Computed values

GeNb2Pd2Si (space group Pmc21)
functional: hybrid DFT (HSE06)
volume: 15.3 Å³/atom